First-principles data

Experimentally, AlB2 (P6/mmm) has a Young's modulus of 412 GPa. With r2SCAN meta-GGA, we obtain for aluminum diboride (space group P6/mmm) a rigidity modulus of 125 GPa and an E of 309 GPa.

Calculations on Al3MoTi4 (space group Im-3m) with DFT (PBE) yield a formation energy of -0.3 eV/atom.

With r2SCAN meta-GGA, we obtain for CHfN3Zr3 (space group Pm-3m) a formation energy of -1.7 eV/atom.

Calculations on Al3AuY (space group I4mm) with DFT (PBE) yield a calculated density of 6.18 g/cm³, an E_compound − E_competing phases of -19 meV per atom, a cohesive energy Ec of 4.10 eV/atom and a DOS(EF) of 0.25 per eV per atom.

With r2SCAN meta-GGA, we obtain for MnPTa (space group Pnma) a rigidity modulus of 125 GPa and an E of 311 GPa.

Calculations on Li2HfN2 (space group R-3m) with r2SCAN meta-GGA yield a total magnetic moment per atom of 0.0 μB/atom.

Calculations on H5Na2Rb3 (space group Immm) with r2SCAN meta-GGA yield a volume of 20 Å^3/atom.

Calculations on Hg2Y (space group I4/mmm) with r2SCAN meta-GGA yield a formation energy of -0.4 eV/atom.

With r2SCAN meta-GGA, we obtain for RbCo2F7 (space group P4/mbm) a formation energy of -2.4 eV/atom.

With r2SCAN meta-GGA, we obtain for sulvanite Cu3S4V a high-frequency dielectric constant ε∞ (r2SCAN) of 6.83.

Calculations on B6TaVW2 (space group I4_1md) with r2SCAN meta-GGA yield a calculated density of 11.94 g/cm³, a cohesive energy Ec of 7.14 eV/atom and a DOS(EF) of 0.33 per eV per atom.

With r2SCAN meta-GGA, we obtain for AgFSrTe (space group P4/nmm) a calculated density of 6.24 g/cm³, an E_compound − E_competing phases of -20 meV per atom and a cohesive energy Ec of 4.11 eV/atom.